DFT results

We ran r2SCAN on H4 Pt1 Sr1 (Immm, #71) (cell parameters taken from CaPtH4) and found that its mean nearest-neighbour distance is 1.790 angstrom and its average nearest-neighbor distance at the 12-coordinate Sr site is 2.583 angstrom.
When C2 Ca1 N2 Se2 (C2/c, #15) (+3.6% [010] uniaxial strain, lateral dimensions fixed) is calculated with HSE06, the mean nearest-neighbour distance is 1.547 angstrom, the shortest bond length from N to its first coordination sphere is 1.172 angstrom and the maximum first-shell bond length around nitrogen is 1.172 angstrom.
When La1 Na2 S3 Sc1 Se1 (Pm, #6) (+2% biaxial strain parallel to (010), zero out-of-plane strain) is calculated with r2SCAN, the mean nearest-neighbour distance is 2.782 angstrom, the shortest bond length from Se to its first coordination sphere is 2.793 angstrom and the maximum first-shell bond length around selenium is 3.065 angstrom.
When SnTiO3 (P21/m) (+2.4% biaxial strain in the (010) plane, other dimensions held) is calculated with r²SCAN+rVV10, the mean nearest-neighbour distance is 1.889 angstrom, the shortest bond length from Sn to its first coordination sphere is 2.101 angstrom and the maximum first-shell bond length around tin is 2.239 angstrom.
We ran r2SCAN on Ag1 Au1 Rb2 Se2 (P-6m2, #187) (cell parameters taken from Rb2AgAuTe2) and found that its mean nearest-neighbour distance is 3.099 angstrom and its average nearest-neighbor distance at the 3-coordinate Se site is 2.754 angstrom.
We ran HSE06 on SrCaAg4S4 (C2/m) (on the lattice of BaCaAg4S4) and found that its mean nearest-neighbour distance is 2.732 angstrom and its average nearest-neighbor distance at the 6-coordinate Sr site is 3.010 angstrom.
When Ca2Au (I4/mmm) (on the lattice of Ca2Rh) is calculated with r2SCAN, the mean nearest-neighbour distance is 3.033 angstrom and the average nearest-neighbor distance at the 8-coordinate Au site is 3.033 angstrom.
We ran PBEsol on Hg5 S4 Te1 (I-4m2, #119) (cell parameters taken from Cd5S4Te) and found that its mean nearest-neighbour distance is 2.559 angstrom and its average nearest-neighbor distance at the 4-coordinate Hg site is 2.582 angstrom.
When AgSnSb (F-43m) (+2.25% uniaxial strain along [001], other dimensions held) is calculated with r2SCAN, the mean nearest-neighbour distance is 2.971 angstrom, the shortest bond length from Sb to its first coordination sphere is 2.971 angstrom and the maximum first-shell bond length around antimony is 2.971 angstrom.
We ran PBEsol on Sr2Ag3Al (Cm) (on the lattice of Sr2Zn3Al) and found that its mean nearest-neighbour distance is 2.822 angstrom and its average Ag-site bond length (first coordination sphere) is 3.046 angstrom.
When C1 Hg1 N2 (R-3m, #166) (cell parameters taken from CdCN2) is calculated with HSE06, the mean nearest-neighbour distance is 1.514 angstrom and the average nearest-neighbor distance at the 6-coordinate Hg site is 2.388 angstrom.
We ran r2SCAN on Au1 Ca4 Cu3 Ga2 (Cm, #8) (+2% biaxial strain parallel to (001), zero out-of-plane strain) and found that its mean nearest-neighbour distance is 2.762 angstrom, its shortest bond length from Au to its first coordination sphere is 2.669 angstrom and its maximum first-shell bond length around gold is 3.176 angstrom.